* gaseous (SiF3)2O, name: hexafluorodisiloxane: binary-encounter-Bethe (BEB) theory on G0W0 levels//ωB97X-D3(BJ) (remark: not checked against measurements) total EI cross section (200 eV) 11.0 Å², total EI cross section (500 eV) 7.31 Å², total EI cross section (1000 eV) 4.66 Å²
* gaseous AsO2F, name: fluorodioxoarsenic: binary-encounter-Bethe (BEB) theory on G0W0 levels//ωB97X-D3(BJ) (remark: not checked against measurements) total EI cross section (200 eV) 6.06 Å², total EI cross section (500 eV) 3.84 Å², total EI cross section (1000 eV) 2.40 Å²
* gaseous HCN, name: hydrogen cyanide: binary-encounter-Bethe (BEB) theory on G0W0 levels//ωB97X-D3(BJ) (remark: not checked against measurements) total EI cross section (200 eV) 2.96 Å², total EI cross section (500 eV) 1.79 Å², total EI cross section (1000 eV) 1.10 Å²
* gaseous [MgF2]2, name: magnesium difluoride dimer: binary-encounter-Bethe (BEB) theory on G0W0 levels//ωB97X-D3(BJ) (remark: not checked against measurements) total EI cross section (200 eV) 7.73 Å², total EI cross section (500 eV) 5.03 Å², total EI cross section (1000 eV) 3.18 Å²